First-principles data

harmonic transition-state theory on r²SCAN+rVV10//rev-vdW-DF2 predicts that HCOOH* dissociation to HCOO* + H* on CH2CHCH2/Mo(321) with 2.7 CH2CHCH2 species/nm² (A = 1.11 nm²) (remark: the same calculation in rev-vdW-DF2 missed its lab check on clean surfaces' barriers; any barrier to entering the layer is left out) has a log10 of the reaction probability per collision from the gas (300 °C, if the layer doesn't block it) of 0.0.
harmonic transition-state theory on RPBE//rev-vdW-DF2 gives the conversion of adsorbed CH3CH(CH3)OH to adsorbed CH3CH(CH3)O plus adsorbed hydrogen on Ru(0001) covered beforehand by 1.3 hfac per nm² (1.59 nm² cell, hfac: hexafluoroacetylacetonate) (remark: the barrier may be too high, as the path starts above the reactants' lowest state; any barrier to entering the layer is left out; may be too fast, as any rise to the separated fragments isn't counted) a log10 of the reaction probability per collision from the gas (300 °C, if the layer doesn't block it) of -10.6.